DFT results

A neutral P vacancy in SnPN3 (space group Amm2) (30-atom cell) was studied in PBE+D3, where its M_tot per cell equals 2.971 μ_B and its max. atomic spin moment ms equals 0.804 μ_B.

Within GGA-PBEsol, an arsenic substitutional on tellurium (AsTe) in a sheet of molybdenum ditelluride (As doping level: 12.5%) (remark: doubtful: the moment doesn't fit the electron count, so bands are partly filled on this k-mesh) is found to have a M_tot per cell of 0.603 μ_B and a max. atomic spin moment ms of 0.100 μ_B.

A neutral arsenic interstitial (As_i) in monoclinic Al3As2GaPSb (space group Pm) (32-atom host supercell) was studied in r²SCAN (remark: doubtful), where its M_tot per cell equals 0.333 μ_B and its max. atomic spin moment ms equals 0.093 μ_B.

Cd substituting for In in a sheet of InGaSe2 (1 in 9) was studied in DFT-LDA (remark: doubtful: a missing or small moment may come from starting with too little spin, or none), where its M_tot per cell equals 0.000 μ_B and its max. atomic spin moment ms equals 0.000 μ_B.

Within GGA-PBE, a gallium substitutional on lead (GaPb) (site 2 of 2) in monoclinic Pb3Se2Te (space group C2/m) (1/15 substitution) (remark: doubtful) is found to have a M_tot per cell of 0.180 μ_B and a max. atomic spin moment ms of 0.027 μ_B.

Cu substituting for Zn in H4CdZnO4 (space group P2/m) (1 in 4) was studied in rev-vdW-DF2, where its M_tot per cell equals 1 μ_B and its max. atomic spin moment ms equals 0.601 μ_B.

Within PBE+D3, a gallium substitutional on zinc (GaZn) in monoclinic ordered Mg0.5Zn0.5Cl2 (space group C2/m) (Ga doping level: 16.7%) is found to have a M_tot per cell of 1 μ_B and a max. atomic spin moment ms of 0.340 μ_B.

B substituting for C in CoCO3 (space group R-3c) (12.5% B) was studied in r²SCAN (remark: not the ground state), where its M_tot per cell equals 25 μ_B and its max. atomic spin moment ms equals 2.789 μ_B.

Within GGA-PBEsol, an iron substitutional on magnesium (FeMg) in tetragonal magnesium oxide (space group P42/mnm) (1/16 substitution) is found to have a M_tot per cell of 4.074 μ_B and a max. atomic spin moment ms of 3.706 μ_B.

Within GGA-PBEsol, a neutral vacant zinc site (VZn) in zincochromite (zinc chromite) (28-atom host supercell) (remark: not the ground state) is found to have a M_tot per cell of 22 μ_B and a max. atomic spin moment ms of 2.671 μ_B.

Within PBE0, substitutional nitrogen (NGe) in hexagonal-diamond germanium (space group P63/mmc) (-2% equibiaxial strain parallel to (0001), N doping level 25%) (remark: doubtful) is found to have a M_tot per cell of 0.038 μ_B and a max. atomic spin moment ms of 0.015 μ_B.

La substituting for Sr in cubic SrTiO3 (space group Pm-3m) (25% La) was studied in PBEsol+U (remark: doubtful: the moment doesn't fit the electron count, so bands are partly filled on this k-mesh), where its M_tot per cell equals 0.689 μ_B and its max. atomic spin moment ms equals 0.170 μ_B.

Within PBE+D3(BJ), a neutral H interstitial in WMoSe3Te (space group P3m1) (24-atom cell) (remark: doubtful) is found to have a M_tot per cell of 0.198 μ_B and a max. atomic spin moment ms of 0.039 μ_B.

A lead substitutional on indium (PbIn) in beta-indium monoselenide (1/16 substitution) was studied in DFT-LDA (remark: doubtful), where its M_tot per cell equals 0.438 μ_B and its max. atomic spin moment ms equals 0.044 μ_B.

Within r²SCAN, Ga substituting for Sn in a sheet of HfSnMoS6 (1 in 4) is found to have a M_tot per cell of 1 μ_B.

A neutral P vacancy in Al2NP (space group R3m) (28-atom cell) was studied in SCAN, where its M_tot per cell equals 1 μ_B and its max. atomic spin moment ms equals 0.129 μ_B.

A niobium substitutional on tungsten (NbW) in a sheet of Cl2Cu2P2W (1/4 substitution) was studied in r²SCAN+rVV10, where its M_tot per cell equals 1 μ_B and its max. atomic spin moment ms equals 0.173 μ_B.

Within GGA-PBEsol, neutral antisite gallium on the nitrogen sublattice (GaN) (next to 1 Al and 3 Ga) in orthorhombic Al2GaN3 (space group Cmc21) (24-atom host supercell) (remark: doubtful: the moment doesn't fit the electron count, so bands are partly filled on this k-mesh) is found to have a M_tot per cell of 0.917 μ_B and a max. atomic spin moment ms of 0.241 μ_B.

A neutral vacant cadmium site (VCd) in orthorhombic Cd2S3Zn (space group Imm2) (30-atom host supercell) was studied in r²SCAN (remark: doubtful: the moment doesn't fit the electron count, so bands are partly filled on this k-mesh), where its M_tot per cell equals 1.799 μ_B and its max. atomic spin moment ms equals 0.228 μ_B.

A neutral Ga vacancy (next to 4 Sb) in In2Ga2AsSb3 (space group P1) (32-atom cell) was studied in GGA-PBEsol (remark: doubtful), where its M_tot per cell equals 0.266 μ_B and its max. atomic spin moment ms equals 0.033 μ_B.

Within GGA-PBEsol, a neutral vacant chromium site (VCr) in rhombohedral copper chromium disulfide (space group R3m) (28-atom supercell at +3% (0001) epitaxial strain) (remark: doubtful: the moment doesn't fit the electron count, so bands are partly filled on this k-mesh) is found to have a M_tot per cell of 15.15 μ_B and a max. atomic spin moment ms of 2.680 μ_B.

Ge substituting for Bi in skippenite (Bi2Se2Te) (space group R-3m) (1 in 14) was studied in PBE+D3(BJ) (remark: doubtful), where its M_tot per cell equals 0.213 μ_B and its max. atomic spin moment ms equals 0.026 μ_B.

Within vdW-DF, a neutral hydrogen interstitial (H_i) in monoclinic Al2As2GaP (space group Pm) (24-atom host supercell) (remark: doubtful) is found to have a M_tot per cell of 0.257 μ_B and a max. atomic spin moment ms of 0.057 μ_B.

A neutral vacant iodine site (VI) in vacancy-ordered double perovskite rubidium hexaiodoplatinate (36-atom host supercell) was studied in HSE, where its M_tot per cell equals 1 μ_B and its max. atomic spin moment ms equals 0.370 μ_B.

Within GGA-PBEsol, neutral antisite sulfur on the silver sublattice (SAg) in rhombohedral silver chromium disulfide (space group R3m) (28-atom supercell at -2% (0001) epitaxial strain) is found to have a M_tot per cell of 20 μ_B and a max. atomic spin moment ms of 2.494 μ_B.

Within GGA-PBE, Ga substituting for Be in Be4TeO7 (space group F-43m) (1 in 16) (remark: doubtful) is found to have a M_tot per cell of 0.372 μ_B and a max. atomic spin moment ms of 0.026 μ_B.

Within GGA-PBEsol, a neutral vacant indium site (VIn) (site 3 of 4) in monoclinic AlIn2N2P (space group Cm) (36-atom host supercell) (remark: doubtful) is found to have a M_tot per cell of 0.333 μ_B and a max. atomic spin moment ms of 0.062 μ_B.

A nitrogen substitutional on oxygen (NO) in cubic BaO6SrTiZr (space group F-43m) (N doping level: 16.7%) was studied in LAK, where its M_tot per cell equals 1 μ_B and its max. atomic spin moment ms equals 0.569 μ_B.

Within r²SCAN, a neutral Lu vacancy in LuAl3O6 (space group R3) (40-atom cell) is found to have a M_tot per cell of 3.001 μ_B and a max. atomic spin moment ms of 0.571 μ_B.

Within HSEsol, a phosphorus substitutional on selenium (PSe) (site 2 of 3) in trigonal Ga2SSe3Tl2 (space group P3m1) (P doping level: 8.33%) (remark: doubtful) is found to have a M_tot per cell of 0.500 μ_B and a max. atomic spin moment ms of 0.082 μ_B.

Within r²SCAN, Cr substituting for Ni in NiCO3 (space group R-3c) (1 in 8) is found to have a M_tot per cell of 1.986 μ_B and a max. atomic spin moment ms of 3.438 μ_B.

Within HSE, a barium substitutional on cesium (BaCs) (15-fold site) in trigonal C4Cs4PdPt (space group P-3m1) (Ba doping level: 25%) (remark: doubtful) is found to have a M_tot per cell of 0.994 μ_B.